crystal; space group; system; theory; remark; result
Ba3Ir2O9; R-3c; -; r2SCAN meta-GGA; -; formation energy per atom -1.9 eV/atom
orthorhombic ZnGeN2; Pna21; -; Boltzmann equation in r2SCAN; -; "relative coherence contribution to the lattice thermal conductivity at room temperature (BTE, r2SCAN) 0.00 %; max/min LTC anisotropy at room temperature (DFT-r2SCAN + BTE) 1.07; r2SCAN BTE phonon thermal conductivity κ_ph in the direction of poorest heat conduction at room temperature 61.88 W/m-K; average phonon linewidth-to-frequency ratio at room temperature from the Boltzmann transport equation with r2SCAN 0.70 %; lattice thermal conductivity (κ_xx + κ_yy + κ_zz)/3 at room temperature (r2SCAN, BTE) 63.95 W/m-K"
ScIn3S6; I41/amd; -; r2SCAN meta-GGA; without LO-TO splitting; highest phonon wavenumber at q = 0 (without LO–TO splitting) 373 cm-1
ScRu4Ga3; Pmmm; -; r2SCAN meta-GGA; the magnetic order is undecided; "maximum magnetic moment on an individual atom 0.54 Bohr magnetons; saturation magnetization 0.11 T; absolute spin polarisation at the Fermi level 32 %; min(E_non-FM) − E_FM 4 meV per magnetic atom"
sinhalite (AlBMgO4); -; -; Boltzmann equation in r2SCAN; -; "relative coherence contribution to the lattice thermal conductivity at room temperature (BTE, r2SCAN) 2.90 %; max/min LTC anisotropy at room temperature (DFT-r2SCAN + BTE) 1.98; r2SCAN BTE phonon thermal conductivity κ_ph in the direction of poorest heat conduction at room temperature 11.84 W/m-K; average phonon linewidth-to-frequency ratio at room temperature from the Boltzmann transport equation with r2SCAN 0.95 %; Tr(κ_L)/3 (r2SCAN, T = 300 K) 19.04 W/m-K"
ZrTa2C3; P-3m1; (10-13) surface; DFT (PBEsol); -; work function 3.1 eV
Ge2MnPd3(110); Pnma; -; r2SCAN meta-GGA; -; surface formation energy 1.2 J/m^2
Br3Cl3MoRb; Cm; -; r2SCAN+U+rVV10; -; incompressibility 14 GPa